{"compound": "melt-quenched amorphous InGaZnO₄ (quench rate 270 K/ps)", "system": "O vacancy holding one H (charge 0; with one electron trapped on metals)", "method": "HSE06 on r2SCAN geometries", "remark": "not checked against measurements; a learned potential made the glass; such forms are almost never the stable ones; some sites may ionize in a larger cell; some sites aren't minima in HSE06", "standard deviation σ of the entire electron paramagnetic resonance spectrum due to indium, gallium and hydrogen hyperfine splittings, mean of 11 sites [mT]": 459.1, "narrowest overall EPR linewidth (standard deviation) from In, Ga and H hyperfine interactions across 11 sites [mT]": 123.0, "total In, Ga and H hyperfine broadening of the ESR signal (1σ), highest of 11 sites [mT]": 767.2, "standard deviation (1σ) across 11 sites of the overall rms ESR linewidth from In, Ga and H hyperfine coupling [mT]": 215.5}